{"compound": "Fe3CrO6", "space_group": "Cm", "method": "r2SCAN", "enthalpy of formation [eV/atom]": -1.83}
{"compound": "Sr₂LuTaO₆", "space_group": "C2/m, monoclinic", "method": "r2SCAN", "total magnetic moment per atom [μ_B/atom]": 0.00}
{"compound": "LaBiO₂Cl₂", "space_group": "Imma, orthorhombic", "method": "r2SCANh", "calculated minimum direct band gap [eV]": 5.36, "mass density [g/cc]": 6.47, "energy above the convex hull of competing phases [meV/atom]": -20}
{"compound": "(AsBr₃)₂(As₄O₄Se₂)", "space_group": "C2, monoclinic", "method": "HSE06", "calculated band gap [eV]": 3.16}
{"compound": "PdBe₅", "space_group": "F-43m, cubic", "method": "HSE06", "calculated band gap [eV]": 0.00}
{"compound": "Ta₃NbIrPt₃", "space_group": "Pmm2, orthorhombic", "system": "ISPIN = 1", "method": "PBE", "enthalpy of formation [eV/atom]": -0.61}
{"compound": "IrOF₄", "space_group": "C222₁, orthorhombic", "method": "r2SCAN+rVV10", "largest atomic magnetic moment [Bohr magnetons]": 0.89, "net magnetization [T]": 0.00, "ferromagnetic stabilization energy relative to the lowest competing magnetic order [meV per magnetic atom]": -178.6}
{"compound": "Ta₂ReRh", "space_group": "Fm-3m, cubic", "method": "r2SCAN", "largest atomic magnetic moment [Bohr magnetons]": 0.55, "net magnetization [T]": 0.00, "abs(P(E_F)) [%]": 0.0, "ferromagnetic stabilization energy relative to the lowest competing magnetic order [meV per magnetic atom]": -24}
{"compound": "NaScF4", "space_group": "P1", "method": "r2SCAN", "mass density [g/cc]": 3.77, "cohesion energy [eV/atom]": 5.25}
{"compound": "Cs₂RbIrO₆", "space_group": "Fm-3m, cubic", "method": "PBEsol", "total magnetic moment per atom [μ_B/atom]": 0.00}
{"compound": "TlYZr₃S₈", "space_group": "R-3m, rhombohedral", "method": "r2SCAN+rVV10", "mean atomic volume [Å3/atom]": 28.5}
{"compound": "PtUO4", "space_group": "P21/c", "method": "r2SCAN", "K_0 [GPa]": 115}
{"compound": "RbAgC₂", "space_group": "P4/mmm, tetragonal", "method": "r2SCAN", "mass density [g/cc]": 3.37, "cohesion energy [eV/atom]": 4.39}
{"compound": "BaB2Se4", "space_group": "Cc", "method": "PBE", "mass density [g/cc]": 4.40, "energy above the convex hull of competing phases [meV/atom]": -18, "cohesion energy [eV/atom]": 4.28}
{"compound": "LiPbOBr", "space_group": "Pnma", "method": "r2SCAN+rVV10", "enthalpy of formation [eV/atom]": -1.52}
{"compound": "GdHBr", "space_group": "R-3m, rhombohedral", "method": "r2SCAN+rVV10", "calculated band gap [eV]": 0.10}